LiCrSi2O6 (C2/c, #15), neutral Si on the Cr site, 40-atom supercell, elemental reference states / r²SCAN (remark: doubtful) / E_form: 1.18 eV
ZnCdIn4S8 (F-43m, #216) / revTPSS / harmonic mean of the directional hole effective masses: 0.953 m0
ordered Ga0.5Al0.5P(100) surface (P-4m2, #115), 17.5 Å thick film / HSE06@PBE / EA: 4.09 eV
C49-TiSi2(001) surface, 5.4 Å thick film / PET-OMat-S (machine-learned potential) / γ_surf: 1.72 J/m2
CsO2 (I4/mmm, #139), neutral O vacancy, (001)-oriented, in-plane biaxial strain of -2%, supercell size 24 atoms / PBEsol / mean outward displacement of first-shell atoms from the defect site: -0.634 Å / displacement d_max of the most displaced host atom: 0.634 Å
HfMoAs4 (Cm, #8) / PBEsol / closest atom–atom distance: 2.455 Å
tetragonal rutile VO2(001) surface, 5.6 Å thick film / PET-OMat-S (machine-learned potential) / γ_surf: 1.23 J/m2
In3AlGa2P3As3 (P31m), (10-10) surface, 12.3 Å film / PBE / IP: 4.95 eV